{"compound": "Sn(SCN)F", "space_group": "Pnma", "method": "r2SCAN+rVV10", "m*h,b [m_e]": 0.88, "mh* (∥ a) [m_e]": 1.0, "hole effective mass along the c axis [m_e]": 2.3}
{"compound": "Au4PbP10", "space_group": "R3m", "method": "DFT (r2SCAN)", "ab-plane hole mass [m_e]": 0.29, "hole effective mass along the c axis [m_e]": 0.54}
{"compound": "PuHCl", "space_group": "R-3m", "method": "r2SCAN+rVV10", "ab-plane hole mass [m_e]": 2.1}
{"compound": "PbCu2O2", "space_group": "C2/c", "method": "DFT (r2SCAN)", "hole effective mass at 8° from the c* axis [m_e]": 1.2, "hole effective mass at 8 degrees from the crystallographic a direction [m_e]": 3.3, "m*h,b [m_e]": 5.1}
{"compound": "Ni(SO4)2", "space_group": "C2/m", "method": "r2SCAN+U+rVV10", "hole effective mass at 2° from the c axis [m_e]": 3.9, "mh* (2° from a*) [m_e]": 16, "m*h,b [m_e]": 27}
{"compound": "La2Mn2O3Se2", "space_group": "I4/mmm", "method": "DFT (r2SCAN)", "ab-plane hole mass [m_e]": 1.6}
{"compound": "C10H10FNO3S", "space_group": "P-1", "method": "r2SCAN+rVV10", "effective mass of holes at an angle of 17° to [11−1] [m_e]": 3.9, "effective mass of holes at an angle of 17° to [1−10] [m_e]": 13, "effective mass of holes at an angle of 17° to [101] [m_e]": 18}
{"compound": "Mn3FeCr2(PO4)6", "space_group": "P1", "method": "r2SCAN+U", "effective mass of holes at an angle of 4° to [11−1] [m_e]": 3.9, "effective mass of holes at an angle of 6° to [1−11] [m_e]": 10, "effective mass of holes at an angle of 6° to [1−1−1] [m_e]": 36}
{"compound": "K2Tb2ZrS6", "space_group": "C2/m", "method": "r2SCAN+rVV10", "m*h,b [m_e]": 0.55, "mh* (∥ a) [m_e]": 0.60, "hole effective mass perpendicular to the ab plane [m_e]": 13}
{"compound": "double perovskite Sr2CuWO6", "method": "DFT (r2SCAN)", "ab-plane hole mass [m_e]": 7.0, "hole effective mass along the c axis [m_e]": 0.72}
{"compound": "CaMg14ZnO16", "space_group": "P4/mmm", "method": "DFT (r2SCAN)", "ab-plane hole mass [m_e]": 14, "hole effective mass along the c axis [m_e]": 0.73}
{"compound": "AlHI", "space_group": "P-1", "method": "r2SCAN+rVV10", "effective mass of holes at 19° to the ac-plane normal [m_e]": 0.42, "hole effective mass at 11 degrees from the crystallographic a direction [m_e]": 0.96, "hole effective mass at 19° from the c axis [m_e]": 2.5}
{"compound": "ZnFeNpO6", "space_group": "P-31c", "method": "r2SCAN+U", "ab-plane hole mass [m_e]": 5.3, "hole effective mass along the c axis [m_e]": 8.7}
{"compound": "MgZr2O5", "space_group": "Cmcm", "method": "DFT (r2SCAN)", "hole effective mass along the c axis [m_e]": 0.59, "m*h,b [m_e]": 7.2, "mh* (∥ a) [m_e]": 17}
{"compound": "KAs", "space_group": "P2_12_12_1", "method": "r2SCAN+rVV10", "mh* (∥ a) [m_e]": 0.45, "hole effective mass along the c axis [m_e]": 2.5, "m*h,b [m_e]": 3.9}
{"compound": "Hg3ZrO2F6", "space_group": "P-3m1", "method": "r2SCAN+rVV10", "ab-plane hole mass [m_e]": 1.8, "hole effective mass along the c axis [m_e]": 12}
{"compound": "C4H3Cl2NS", "space_group": "P2_1/c", "method": "r2SCAN+rVV10", "effective mass of holes at an angle of 8° to [101] [m_e]": 2.3, "hole effective mass at 29 degrees from the crystallographic a direction [m_e]": 2.6, "m*h,b [m_e]": 45}
{"compound": "Cs2LiMoCl6", "space_group": "R-3m", "method": "r2SCAN+U+rVV10", "ab-plane hole mass [m_e]": 7.8, "hole effective mass along the c axis [m_e]": 6.2}
{"compound": "BaZn(TeO3)Cl2", "space_group": "Pnma", "method": "DFT (r2SCAN)", "hole effective mass along the c axis [m_e]": 7.8, "m*h,b [m_e]": 9.3, "mh* (∥ a) [m_e]": 12}
{"compound": "Mg4FeO5", "space_group": "P-1", "method": "r2SCAN+U", "mh* (∥ a) [m_e]": 13, "m*h,b [m_e]": 28}
{"compound": "ReH2Cl6", "space_group": "C2/c", "method": "r2SCAN+rVV10", "effective mass of holes at an angle of 25° to [10−1] [m_e]": 33}
{"compound": "Rb4HfO4", "space_group": "P-1", "method": "DFT (r2SCAN)", "effective hole mass along a direction 20 degrees from the crystallographic b axis [m_e]": 5.6, "effective mass of holes at an angle of 11° to [1−11] [m_e]": 7.7, "effective mass of holes at an angle of 18° to [10−1] [m_e]": 29}
{"compound": "Ag2HfF8", "space_group": "P-3m1", "method": "DFT (r2SCAN)", "ab-plane hole mass [m_e]": 22, "hole effective mass along the c axis [m_e]": 0.21}
{"compound": "weberite-type La3TaO7", "space_group": "Cmcm", "method": "DFT (r2SCAN)", "mh* (∥ a) [m_e]": 1.1, "hole effective mass along the c axis [m_e]": 4.5, "m*h,b [m_e]": 5.3}